r²SCAN predicts that Sr2ZnP2 (Ibam) has a net moment of 0.00 μB/atom.

r²SCAN gives CaGa2SiO6 (C2) a volume of 11.2 Å³/atom.

r²SCAN+rVV10, for the best-conducting or the mean polarisation predicts that BaPbBiSb (Pmmm) has an energy of the lowest plasmon for the best-conducting or the mean polarisation of 10.74 eV.

HSE06+D3 gives BiInTeSe2 (P63mc) a net moment of 0.00 μB/atom.

GGA-PBEsol gives LiSc2Cd4Al (P4/mmm) a volume of 19.1 Å³/atom.

r²SCAN gives NaYTl2 (Fm-3m) a phonon-limited resistivity at 300 K along the best direction in r2SCAN of 16.63 μΩ cm, a ratio of the highest to the lowest resistivity by direction in r2SCAN of 1, a phonon-limited resistivity at 77 K by Ziman's formula in r2SCAN of 3.75 μΩ cm, a rise of the phonon-limited resistivity with temperature at 300 K in r2SCAN of 0.34 % per K, a Drude lifetime of the electrons at 300 K in r2SCAN of 12.0 fs and a plasma energy in r2SCAN of 4.95 eV.

HSE gives Hg2MoTe2O8 (C2/c) (remark: without LO-TO splitting) a top optical phonon of 953 cm-1.

r²SCAN predicts that WMo2Te2O15 (R3c) has a net moment of 0.00 μB/atom.